Within optB86b-vdW, tetragonal ordered Mg$_{0.5}$Cd$_{0.25}$Zn$_{0.25}$O (I$\bar{4}$2m) is found to have a direction-averaged hole mass m$_{h}$ (harmonic mean) of 0.733 mₑ.

a (11$\bar{2}$0)-oriented hexagonal BaZnSn surface (P6$_{3}$/mmc) (4.6 Å slab) was studied in DFT (PBEsol), where its CBM depth below vacuum equals 2.81 eV.

a (100)-oriented tetragonal KNaCdSnS$_{4}$ surface (I$\bar{4}$) (17.4 Å slab) was studied in HSE06 hybrid DFT, where its theoretical min. direct gap equals 2.936 eV.

Within HSE06 hybrid DFT, tetragonal CaLa$_{4}$N$_{4}$ (I4/m) (remark: doubtful: it includes the strain energy of another functional's geometry) is found to have a heat of formation of -1.16 eV atom⁻¹.

Within r²SCAN+rVV10, a sheet of SnAsTe3 (R3m) (1 layer) is found to have an energy of cleavage of 0.36 J/m2.

a (110)-oriented tetragonal CoPtNi$_{2}$Al$_{2}$ surface (P4mm) (6.0 Å slab) was studied in SOGGA, where its E$_{vac}$ − E$_{F}$ equals 4.93 eV.

a (110)-oriented tetragonal Nb$_{3}$Au$_{2}$ surface (I4/mmm) (4.8 Å slab) was studied in vdW-DF2, where its E$_{vac}$ − E$_{F}$ equals 4.77 eV.

Neutral $\mathrm{Au_{Nb}}$ in tetragonal Nb$_{2}$Pt$_{9}$Au (P4/mmm) (24 atoms/cell) was studied in r2SCAN meta-GGA, where its DOS within ~0.4 eV of E$_{F}$ equals 0.748 states/eV per atom.

A slab cut parallel to the (110) plane of Zr$_{3}$Te (around 10 angstroms thick, outermost tellurium swapped out for sulfur) was studied in HSE06 hybrid DFT, where its E$_{vac}$ − E$_{F}$ equals 3.48 eV.

A neutral W vacancy (next to 6 Se) in W3MoSSe7 (Cm) (24-atom cell, from the pure elements) was studied in MS-B86bl (remark: doubtful: it includes the strain energy of another functional's geometry), where its defect formation energy equals 4.61 eV.

Within DFT-LDA, $\mathrm{Rh_{Hf}}$ in AlB2-type hafnium diboride (1/8 substitution) (remark: doubtful: it includes the strain energy of another functional's geometry) is found to have an energy of substitution of 4.50 eV.

Within HSE06 hybrid DFT, a (010)-oriented monoclinic Mg$_{3}$SSe$_{2}$ surface (Cc) (6.2 Å slab) is found to have a surface formation energy of 0.56 J/m2.